Calculated properties

We ran ωB97M-V//ωB97X-D3(BJ) on the ionizing electron–C₆F₁₂O collision producing (CF₃)₂CFCO + C₂F₅⁺ + 2e in the gas phase (parent molecule: perfluoro(2-methyl-3-pentanone)) and found that its thermodynamic threshold (T = 0 K) is 12.48 eV.

We ran PBEsol ΔSCF on HSE06 geometries on an O atom (bonded to 2 Si at 1.61 to 1.63 Å with an angle of 166°; 1.6 Å from the defect's centre; 0.4 Å into the amorphous SiO2 from the interface) at a Si dangling bond (backed by two Si and one O) (charge 0; spin moment 1 μB; 0.8 Å into the Si from the interface) in a stack of SiO₂/Si(001) stack compressed biaxially by 1.5% (remark: atoms' shifts narrowly missed their lab check; one small model of the interface; the mean of any spin-split line) and found that its O 1s core-level shift relative to the same atom in the defect-free structure is 0.00 eV.

We ran B2GP-PLYP-D3(BJ)//ωB97X-D3(BJ) on the gas-phase dissociative ionization e⁻ + Ni(MeCp)(allyl) → Ni(MeCp)⁺ + allyl + 2 e⁻ (remark: not checked against measurements; the double hybrid and the other functionals disagree; a ground state's spin is unsure) and found that its thermodynamic threshold (T = 0 K) is 10.66 eV.

We ran r2SCAN with HSE06 band edges on an As interstitial defect in hexagonal GeO₂ (remark: a lower state may be missing) and found that its minimum stable charge q_min is -1 e.

We ran DD-r2SCAN on interstitial H in diamond-cubic Ge (Fd-3m) (net spin 0 μB at charge +1 and 1 μB at charge 0) (remark: one charge is never the lowest (negative U); depends on the cell's size) and found that its total mass-weighted distortion ΔQ (+1/0) is 0.73 amu^½ Å and its maximum ionic displacement between the +1 and 0 charge states is 0.02 Å.

We ran HSE06 on r2SCAN+rVV10 geometries on layered hexagonal (held flat) Ga0.75Sc0.25N with Y on 16.7% of the cation sites (stress-free, one quasi-random Ga28Sc12Y8N48 cell) (remark: this method missed its lab check) and found that its theoretical bandgap (counting any defect levels) is 2.42 eV.

When an ordered monolayer of the phosphonic acid C10H6F17O3P (R-PO(OH)2 → RPO3H* + ½ H2, R = 1H,1H,2H,2H-perfluorodecyl) on bare TiN(100) (2.8 molecules per nm², 1 per cell) is calculated with rev-vdW-DF2, the number of tail bonds in the gauche conformation is 0 per cell, the mean number of adsorbate–substrate bonds is 2 per molecule and the mean d(O_mol–Ti_surf) is 2.10 Å.

We ran scalar-relativistic LDA on a pair of neutral He and Kr atoms in vacuum (lowest electronic state found, head-on collision, by centre-of-mass energy) (remark: the same calculation in r2SCAN missed its lab check on noble gases' repulsion below 80 eV) and found that its minimum approach distance at an energy of 1000 eV is 0.2412 Å and its minimum approach distance at an energy of 3000 eV is 0.1377 Å.